optB88-vdW predicts that LaInS₂ (R3̄m) has an energy of formation of -1.66 eV/atom.
WC predicts that KLiMgTe₂ (I4̄m2) has an energy of formation of -1.01 eV/atom.
r2SCAN gives Ga3BAs4 (R3m) an energy of formation of -0.22 eV/atom.
PET-OMat-S (machine-learned potential) gives MgPt₃Ag₂ (P3̄m1) an energy of formation of -0.22 eV/atom.
r2SCAN gives Sr₃SnO₄ (Amm2) an energy of formation of -2.57 eV/atom.
LAK predicts that InPdAu₆ (I4/mmm) (remark: doubtful: it includes the strain energy of another functional's geometry) has an energy of formation of -0.09 eV/atom.
PET-OMAD-S (machine-learned potential) gives ordered CdS₀.₆Te₀.₄ (C2) an energy of formation of -0.51 eV/atom.
r2SCAN+SOC predicts that BiAlTe3 (P21/m) (remark: doubtful: it includes the strain energy of another functional's geometry) has an energy of formation of -0.28 eV/atom.
HSE06 predicts that KClF (I4/mmm) has an energy of formation of -1.88 eV/atom.
WC gives VRuFe₄ (F4̄3m) (remark: doubtful: it includes the strain energy of another functional's geometry) an energy of formation of 0.07 eV/atom.
r2SCAN predicts that In₂AuAlSb₂P₂ (P1) has an energy of formation of -0.19 eV/atom.
PBEsol gives NaCu₄P₃ (R3̄m) an energy of formation of -0.13 eV/atom.